Simulation summary

MnHg<sub>2</sub>CsBr<sub>8</sub> [P-1]; r2SCAN+U+rVV10; energy above hull: 46 meV/atom; density: 5.44 g/cm³; formation energy with spin-orbit coupling: -0.909 eV/atom